Calculations on Co₃GaMn₂ in Cmmm, orthorhombic with DFT-r2SCAN yield a formation energy per atom of -0.2 eV atom⁻¹.